Y2Ir4SnGe3 [P-4m2] by r2SCAN -> interband ε2 (0.5 eV) 31, interband ε2 (0.75 eV) 45, interband ε2 (1 eV) 36, interband ε2 (1.25 eV) 25, interband ε2 (1.5 eV) 19, interband ε2 (2 eV) 18
cubic Au<sub>4</sub>Bi<sub>3</sub>Sb [Pm-3m] by r2SCAN+rVV10 -> interband ε2 (0.5 eV) 71, interband ε2 (0.75 eV) 21, interband ε2 (1 eV) 13, interband ε2 (1.25 eV) 21, interband ε2 (1.5 eV) 26, interband ε2 (2 eV) 27
monoclinic Sc<sub>3</sub>Bi<sub>2</sub>Se [C2/m] by r2SCAN+rVV10 -> interband ε2 (3 eV) 12, interband ε2 (5 eV) 8.5
orthorhombic Pd<sub>2</sub>Al [Pnma] by r2SCAN -> interband ε2 (0.5 eV) 77, interband ε2 (0.75 eV) 43, interband ε2 (1 eV) 31, interband ε2 (1.25 eV) 33, interband ε2 (1.5 eV) 27, interband ε2 (2 eV) 16
orthorhombic NbMo<sub>3</sub>B<sub>4</sub> [Amm2] by r2SCAN -> interband ε2 (3 eV) 14, interband ε2 (5 eV) 16
Sc2Rh5CuB2 [P4/mbm] by r2SCAN -> interband ε2 (3 eV) 14, interband ε2 (5 eV) 10
orthorhombic ZrAuZnGa [Pmmm] by r2SCAN -> interband ε2 (3 eV) 15, interband ε2 (5 eV) 12
Zr3Zn2In [P4/mmm] by r2SCAN -> interband ε2 (3 eV) 15, interband ε2 (5 eV) 9.1
Mg4Pt [Pbam] by r2SCAN -> interband ε2 (3 eV) 5.1, interband ε2 (5 eV) 3.0
ScIr2Ga7 [I4/mmm] by r2SCAN -> interband ε2 (3 eV) 13, interband ε2 (5 eV) 8.7
tetragonal TiTaRhAu [P4mm] by r2SCAN -> interband ε2 (3 eV) 22, interband ε2 (5 eV) 11
orthorhombic Y<sub>3</sub>Pt<sub>3</sub>InSn<sub>2</sub> [Amm2] by r2SCAN -> interband ε2 (3 eV) 17, interband ε2 (5 eV) 8.5
orthorhombic Sc<sub>2</sub>AgZn<sub>3</sub> [Fmmm] by r2SCAN -> interband ε2 (0.5 eV) 61, interband ε2 (0.75 eV) 45, interband ε2 (1 eV) 26, interband ε2 (1.25 eV) 19, interband ε2 (1.5 eV) 20, interband ε2 (2 eV) 11
monoclinic PdAu<sub>3</sub>In<sub>2</sub> [C2/m] by r2SCAN -> interband ε2 (3 eV) 8.9, interband ε2 (5 eV) 5.4
rhombohedral CrSbSe<sub>2</sub> [R-3m] by r2SCAN -> interband ε2 (0.5 eV) 0.45, interband ε2 (0.75 eV) 2.5, interband ε2 (1 eV) 5.8, interband ε2 (1.25 eV) 9.6, interband ε2 (1.5 eV) 11, interband ε2 (2 eV) 18
rhombohedral V<sub>6</sub>Au [R-3] by r2SCAN -> interband ε2 (0.5 eV) 124, interband ε2 (0.75 eV) 89, interband ε2 (1 eV) 56, interband ε2 (1.25 eV) 49, interband ε2 (1.5 eV) 41, interband ε2 (2 eV) 25
orthorhombic LaSn [Cmcm] by r2SCAN -> interband ε2 (3 eV) 14, interband ε2 (5 eV) 10
tetragonal Y<sub>2</sub>MgHfN [P4/mmm] by r2SCAN -> interband ε2 (0.5 eV) 16, interband ε2 (0.75 eV) 10, interband ε2 (1 eV) 16, interband ε2 (1.25 eV) 14, interband ε2 (1.5 eV) 15, interband ε2 (2 eV) 14
tetragonal ordered BaZn<sub>2</sub>Sn<sub>1.5</sub>Ge<sub>0.5</sub> [P-4m2] by r2SCAN -> interband ε2 (3 eV) 18, interband ε2 (5 eV) 5.7
TiNiIr [P63/mmc] by r2SCAN -> interband ε2 (3 eV) 29, interband ε2 (5 eV) 9.3
hexagonal Mo<sub>4</sub>Fe<sub>3</sub> [P6/mmm] by r2SCAN -> interband ε2 (3 eV) 21, interband ε2 (5 eV) 13
cubic MgVRuIr [F-43m] by r2SCAN -> interband ε2 (3 eV) 31, interband ε2 (5 eV) 9.2
cubic TiCrRhZn [F-43m] by r2SCAN -> interband ε2 (3 eV) 21, interband ε2 (5 eV) 7.8
YScPdPt [Amm2] by r2SCAN -> interband ε2 (0.5 eV) 54, interband ε2 (0.75 eV) 46, interband ε2 (1 eV) 24, interband ε2 (1.25 eV) 19, interband ε2 (1.5 eV) 17, interband ε2 (2 eV) 16
monoclinic Nb<sub>3</sub>AuSn [P2<sub>1</sub>/m] by r2SCAN -> interband ε2 (0.5 eV) 64, interband ε2 (0.75 eV) 59, interband ε2 (1 eV) 46, interband ε2 (1.25 eV) 37, interband ε2 (1.5 eV) 33, interband ε2 (2 eV) 25
tetragonal CaPdAuGe [P4/nmm] by r2SCAN -> interband ε2 (0.5 eV) 48, interband ε2 (0.75 eV) 33, interband ε2 (1 eV) 26, interband ε2 (1.25 eV) 20, interband ε2 (1.5 eV) 12, interband ε2 (2 eV) 11
WRhPt [I4mm] by r2SCAN -> interband ε2 (3 eV) 19, interband ε2 (5 eV) 9.9
tetragonal CsAgCl<sub>3</sub> [I4/mmm] by r2SCAN+rVV10 -> interband ε2 (3 eV) 0.18, interband ε2 (5 eV) 0.07
hexagonal SrIn<sub>2</sub> [P6<sub>3</sub>/mmc] by r2SCAN -> interband ε2 (3 eV) 13, interband ε2 (5 eV) 3.3
hexagonal ScNi<sub>4</sub>B [P6/mmm] by r2SCAN -> interband ε2 (3 eV) 10, interband ε2 (5 eV) 6.9
cubic Zr<sub>3</sub>Ni<sub>20</sub>B<sub>6</sub> [Fm-3m] by r2SCAN -> interband ε2 (0.5 eV) 45, interband ε2 (0.75 eV) 59, interband ε2 (1 eV) 34, interband ε2 (1.25 eV) 28, interband ε2 (1.5 eV) 31, interband ε2 (2 eV) 23
hexagonal SrPd<sub>3</sub>Be<sub>2</sub> [P6/mmm] by r2SCAN -> interband ε2 (3 eV) 7.0, interband ε2 (5 eV) 4.3